CaHg3 in #221, spin-unpolarized
functional: r2SCAN
formation energy: -0.41 eV atom⁻¹
measured: CaHg3 (P63/mmc): formation enthalpy -180 kJ/mol, or -0.466 eV/atom (298 K, Knudsen effusion mass spectrometry)

Cs3Mn2Cl9 in #1
functional: r²SCAN+U+rVV10
formation energy: -1.79 eV atom⁻¹

Mn3PtC in #123
functional: r2SCAN
formation energy: -0.24 eV atom⁻¹

LiVMoO6 in #8
functional: r2SCAN
formation energy: -2.32 eV atom⁻¹

GaZr2AsS2 in #115
functional: PBE
formation energy: -1.21 eV atom⁻¹

CsCuThS3 in #63
functional: r2SCAN
formation energy: -1.72 eV atom⁻¹

kieserite-type MnSeO4·H2O
functional: r²SCAN+U+rVV10
formation energy: -1.24 eV atom⁻¹

ScRu2B2 in #139
functional: r2SCAN
formation energy: -0.48 eV atom⁻¹

Ta2VC2 in #160
functional: r2SCAN
formation energy: -0.63 eV atom⁻¹

Be(HF2)F in P212121
functional: PBE
formation energy: -2.57 eV atom⁻¹

Mo3Ru3H5 in P3m1
functional: r2SCAN
formation energy: -0.03 eV atom⁻¹

CuMoI4 in #26
functional: HSE06+D3
formation energy: -0.23 eV atom⁻¹

ZnNi2F6 in P42/mnm
functional: r2SCAN
formation energy: -2.37 eV atom⁻¹

Li3BiF6 in #11
functional: r2SCAN
formation energy: -2.88 eV atom⁻¹

UIrS3 in #62
functional: PBE
formation energy: -0.89 eV atom⁻¹

BaCaSe2 in #166
functional: r²SCAN+rVV10
formation energy: -2.33 eV atom⁻¹